Simulation summary

atomic Rh adsorbed on Rh(111) by rev-vdW-DF2 -> shortest adsorbate-surface Rh-Rh bond length 2.46 Å